Within DFT (PBEsol), La substituting for Sr in SrAg2S2 (Fddd) (1 in 6) is found to have a substitutional energy of 0.2 eV.
Within DFT (PBEsol), the (100) face of intermetallic Fe₂Pd₆Cu (Fmmm) (film thickness 7.8 Å) is found to have a magnetic moment per atom of 0.9 Bohr magnetons per atom.